DFT results

Task: estimate the DFT-r2SCAN result for IrSbS [P2_1/c].
Answer: net spin moment 0.0 μB/atom

Task: estimate the DFT-r2SCAN result for MgIn3 [Pm-3m].
Answer: net spin moment 0.0 μB/atom

Q: What does r2SCAN+D4 give for rhombohedral diantimony triselenide?
A: The net spin moment is 0.0 μB/atom.

Task: estimate the DFT-PBE result for Li2Zn2Ge [I4_1/amd].
Answer: net spin moment 0.0 μB/atom

Task: estimate the DFT-r2SCAN result for Hf3MoC4 [R-3m].
Answer: net spin moment 0.0 μB/atom

Q: What does r2SCAN+rVV10 give for rock-salt strontium monoxide [Fm-3m]?
A: The net spin moment is 0.0 μB/atom.

Q: What does DFT-r2SCAN give for HfNbP [Pnma]?
A: The net spin moment is 0.0 μB/atom.

Task: estimate the r2SCAN+rVV10 result for NaCdF3 [R3c].
Answer: net spin moment 0.0 μB/atom

Task: estimate the DFT-r2SCAN result for Dy2HgSn2 [P4/mbm] (remark: 4f moments left out).
Answer: net spin moment 0.0 μB/atom

Task: estimate the DFT-r2SCAN result for FeTeSe [Pmn2_1].
Answer: net spin moment 0.0 μB/atom

Q: What does DFT-PBEsol give for Pt3BiP [P4mm]?
A: The net spin moment is 0.0 μB/atom.

Task: estimate the BEEF-vdW result for KBa4Zn2Al3Bi [P-6m2].
Answer: net spin moment 0.0 μB/atom